formula	symmetry	functional	net magnetic moment μ [μB/atom]
Ba2MnTe6U	No. 87	r2SCAN+rVV10	0.5